DFT results

- W(100) without adsorbates, one impact of a neutral 8 eV He atom, target at 0 K, bombarded at normal incidence, line of incidence 1.18 and 1.79 Å from two W atoms in the top surface plane, depth zero at the highest host atom, negative on the vacuum side: r²SCAN molecular dynamics (remark: one trajectory, not a mean) projectile dNN (t = 0.7 fs) 3.48 Å, projectile dNN (t = 4 fs) 2.88 Å, projectile dNN (t = 7.4 fs) 2.30 Å, projectile dNN (t = 10.8 fs) 1.77 Å, projectile dNN (t = 14.9 fs) 1.42 Å, projectile dNN (t = 20.1 fs) 1.58 Å
- the reaction ring-C6* → chain-C6* on Si-terminated NbSi2(10-12), chain-C6: a chain of bare carbon atoms, ring-C6: a ring of bare carbon atoms: rev-vdW-DF2 (remark: not checked against measurements; the surface itself rearranges) reaction energy E_rxn, non-interacting separate adsorbates -0.93 eV
- carbon-depositing step CH3C* → CH3* + C* on the (321) face of molybdenum: harmonic transition-state theory on RPBE//rev-vdW-DF2 log10 k_fwd (s⁻¹) at 200 °C 3.0, log10 k_fwd (s⁻¹) at 300 °C 4.9, log10 k_fwd (s⁻¹) at 400 °C 6.3, log10(k_rev/s⁻¹) at 300 °C, per site at unit coverages 0.7
- amorphous indium gallium zinc oxide with an atomic ratio of In:Ga:Zn = 5:1:3, O atom (neighbours Ga at 1.83 Å (which has 5 O), In at 2.10 Å (5 O), In at 2.16 Å (4 O); 3.34 Å from the defect) at an O vacancy (charge 0; the missing O was bonded to 3 In and 1 Zn; nearest metals In at 1.7 Å, In at 1.8 Å, In at 2.7 Å, Zn at 2.7 Å and In at 3.6 Å), 1 eV line broadening, absolute energy scale set by the measured peak of ZnO: r²SCAN with half a core hole (remark: such values missed their lab check; a learned potential made the glass) rising-edge energy at 0.25 Mb in the O K-edge absorption spectrum 531.37 eV, normalized first moment of the O K-edge XAS spectrum over 528–548 eV 538.70 eV, O K-edge XAS peak position (1st of 3 peaks) 535.5 eV, O K-edge photoabsorption peak location (no. 2 of 3) 538.4 eV, energy position of peak 3 of 3 in the O K-edge absorption spectrum 544.4 eV
- amorphous indium gallium zinc oxide with an atomic ratio of In:Ga:Zn = 3:1:2, In atom (bonded to 5 O; 3.96 Å from the defect) at interstitial H (charge -1; as H on metal; nearest metals Zn at 1.6 Å, Zn at 1.7 Å, Ga at 3.1 Å, In at 3.3 Å and In at 3.3 Å): r²SCAN (remark: such values missed their lab check, which had only other elements; a learned potential made the glass; usually not the lowest form at this charge) quadrupole coupling constant C_Q of ¹¹⁵In 328 MHz, ηQ 0.15
- cation–anion co-doped tetragonal HfO2 (P42/nmc) with Sc on 6.25% of cation sites and F on 3.12% of anion sites, zero stress, one Hf30Sc2O62F2 special quasirandom structure (SQS): PBEsol (remark: the same calculation in r2SCAN+rVV10 missed its lab check) energy difference from the polar Pca2_1 phase, E − E(Pca2_1) 72.0 meV per formula unit
- silicon, manganese interstitial defect (Mn_i), charge +2, spin 5/2, about Td symmetry, nucleus: Si with 4 Si at 2.35 Å, 4.82 Å from the atom with the most spin, mean of 4 alike: r²SCAN on HSE06 geometries integrated spin magnetization in the atom's Voronoi volume 0.023 electrons
- polar orthorhombic hafnia (Pca2_1, no. 29), substitutional tantalum impurity at the hafnium site (TaHf), total magnetic moment 1 μB for q = 0 and 2 μB for q = -1: HISS (remark: such values missed their lab check) FWHM at 0 K of the luminescence from hole capture by a centre of charge -1 0.58 eV
- uncovered (111) face of platinum, surface Pt atom (bonded to 9 Pt, and to Cl of the adsorbate; level with the adsorbate-free surface's top heavy atom; one of 3 alike) beside reacted SiMe3Cl (split into C3H9Si (on Pt) and Cl (on Pt)), coverage = 0.94/nm2: r²SCAN on r²SCAN+rVV10 geometries (remark: other products may be lower) ground-state Bader charge of Pt 0.04 e, q_Bader(Pt) with the core hole (hole charge included) 0.09 e
- wz-Al0.67Sc0.33N with a cation-site Lu concentration of 8.33%, zero stress, one Al28Sc16Lu4N48 special quasirandom structure (SQS): HSE06 ε11^S (static, ⊥ c) 9.60, static dielectric tensor component ε33 at fixed strain 13.50
- β-silicon nitride, substitutional antimony impurity at the silicon site (SbSi), charge 0, spin 1/2, about Cs symmetry, nucleus: N with 3 Si at 1.71 to 1.74 Å, 4.54 Å from the atom with the most spin, mean of 2 alike: r²SCAN on HSE06 geometries (remark: this charge is never the stable one; in a test radical the isotropic part was over 25% off the all-electron value) isotropic hyperfine parameter A_iso of ¹⁴N 5.33 MHz, dipolar hyperfine coupling T of ¹⁴N (A∥ = A_iso + 2T) 0.44 MHz
- an O vacancy in amorphous InGaZnO4, 168-atom sample no. 7: HISS + transition-state theory with r²SCAN prefactors (remark: a learned potential made the glass; not checked against measurements; corrected for the glass's own relaxation) common logarithm of the defect's diffusion coefficient in cm² s⁻¹, charge state +2, 100 °C -24.6, common logarithm of the defect's diffusion coefficient in cm² s⁻¹, charge state +2, 200 °C -19.6, common logarithm of the defect's diffusion coefficient in cm² s⁻¹, charge state +2, 300 °C -16.3, common logarithm of the defect's diffusion coefficient in cm² s⁻¹, charge state +2, 400 °C -14.0
- amorphous In-Zn oxide (In:Zn = 1:5), Zn atom (bonded to 4 O; 2.90 Å from the defect) at interstitial H (charge +1; as a hydroxyl; nearest metals Zn at 2.5 Å, Zn at 2.5 Å, Zn at 2.5 Å, Zn at 2.6 Å and Zn at 2.7 Å): r²SCAN (remark: such values missed their lab check; a learned potential made the glass; the sign means little, as η is near 1) QCC C_Q for Zn-67 -17.7 MHz, ηQ 0.98
- 4H-silicon carbide (P6_3mc, no. 186), boron-oxygen pair (BC–OC), 4H polytype, charge +1, on the C site with 4 Si at 1.89 Å and the C site with 4 Si at 1.88 to 1.90 Å, atom: O with 4 Si at 1.89 to 2.33 Å, part of the defect: r²SCAN ΔSCF (remark: such values missed their lab check) O 1s core-level binding energy shift relative to substitutional O on the C site in charge state +2 -0.60 eV, initial-state O 1s binding-energy shift with respect to the O_C defect with charge +2 -0.73 eV, final-state contribution to the O 1s core-level shift relative to O on the C site in charge state +2 0.13 eV
- α-Al2O3 (R-3c), Mo on Al's site, charge +3, no free-carrier scattering, 1e20 defects/cm³, averaged over directions: PBEsol (partly with r²SCAN force constants) + T-matrix and Boltzmann transport (remark: the same calculation in r2SCAN missed its lab check on dopants that give free carriers; the defect's scattering is probably a little low; may not be converged in the phonon mesh) lattice thermal conductivity κL at 300 K including only the force-constant perturbation of the defect 28.1 W/m-K
- carbon-depositing step CH2C(O)CHC(C)O* → CH2C(O)CHCO* + C* on the (0001) face of ruthenium: harmonic transition-state theory on r²SCAN+rVV10//rev-vdW-DF2 (remark: the same calculation in rev-vdW-DF2 missed its lab check on barriers) log10 k_fwd (s⁻¹) at 200 °C 4.1, log10 k_fwd (s⁻¹) at 300 °C 5.8, log10 k_fwd (s⁻¹) at 400 °C 6.9, log10(k_rev/s⁻¹) at 300 °C, per site at unit coverages 0.8
- amorphous Ga-Zn oxide (Ga:Zn = 5:1), Ga atom (with a share of the trapped electrons; neighbours O at 1.92, 1.97 and 1.98 Å; nearest metal Ga at 2.54 Å; 2.86 Å from the defect) at interstitial H (charge -1; as a hydroxyl; nearest metals Zn at 2.4 Å, Ga at 2.4 Å, Ga at 2.9 Å, Ga at 3.1 Å and Ga at 3.6 Å): LAK on r²SCAN geometries (remark: such values missed their lab check; a learned potential made the glass; metals trap two of the electrons, and in HSE06 such forms are almost never as stable as charge +1; includes a lasting rearrangement of the glass) C_Q(⁷¹Ga) -28.6 MHz, ηQ 0.67
- isolated system of one neutral copper atom and one neutral arsenic atom, head-on approach along the lowest potential curve found, at the stated c.m. energy: scalar-relativistic CCSD(T) (remark: not checked against measurements) r_min at 1 eV 1.710 Å, r_min at 3 eV 1.620 Å, r_min at 10 eV 1.446 Å, r_min at 30 eV 1.238 Å, r_min at 100 eV 0.996 Å, r_min at 300 eV 0.791 Å
- methylated amorphous SiO2 (a model of SiOCH), with 2.8 Si-CH3 and 1.4 OH per nm², reaction O-H* + GeH4 → O-GeH3* + H2, 1.45 nm² cell: ωB97M-V//r²SCAN+rVV10 (remark: not checked against measurements; one patch of a glass that a learned potential made; the slab may have a lower form) ΔE_rxn (separated reactants → adsorbed products) -0.36 eV, overall reaction energy, separated reactants to separated products -0.29 eV, gaseous product desorption energy 0.07 eV
- clean Co(0001) single-crystal surface, ordered monolayer of the phosphonic acid C11H25O3P (R-PO(OH)2 → RPO3H* + ½ H2, R = undecyl), molecular coverage 3.17 nm⁻², 1 per periodic cell: rev-vdW-DF2 no. of gauche bonds in tails 0 per cell, ⟨N_bonds⟩ (molecule–surface) 2 per molecule, average adsorbate–substrate bond length d(O–Co) 2.00 Å
- bare (110) face of NiAl, surface Al atom (bonded to 6 Ni and 2 Al, and to Cl of the adsorbate; 0.2 Å above the adsorbate-free surface's top heavy atom; one of 2 alike) beside intact adsorbed MoO2Cl2, coverage = 1.08/nm2: RPBE ΔSCF on r²SCAN+rVV10 geometries (remark: its lab check passed, but had no case like this; its calibration, in a metal, may not carry over) binding energy Eb of the aluminum 2p3/2 level with respect to the Fermi energy after calibration to one experimental line 72.91 eV
- Ni(CH2CHCH2)2 + Si2H6 → Ni(CH2CHCH2)(SiH3) + SiH3CH2CHCH2 (silylation, gas phase): PBE0-D3(BJ)//ωB97X-D3(BJ) (remark: not checked against measurements) enthalpy change of the reaction at 298 K 105.3 kJ mol⁻¹
- Nb grown pseudomorphically on Pd(110): PBEsol (remark: the same calculation in r2SCAN+rVV10 missed its lab check on wetting; the program warned about an electronic state) Eb(1 ML) = (E_slab + N E_atom − EML/slab)/N 7.88 eV
- amorphous-phase In2O3, In atom (bonded to 4 O; 2.96 Å from the defect) at an O vacancy (charge +2; the missing O was bonded to 4 In; nearest metals In at 2.1 Å, In at 2.2 Å, In at 2.9 Å, In at 3.0 Å and In at 3.9 Å): r²SCAN (remark: not checked against measurements; a learned potential made the glass; without the cell's charged background, about 0.2 eV higher per unit of positive charge; with the core hole its sign may differ) initial-state indium 1s core-electron binding energy minus its mean value in the film without defects 0.44 eV, ΔEB(In 1s, initial state) with respect to the same site in the defect-free cell 0.08 eV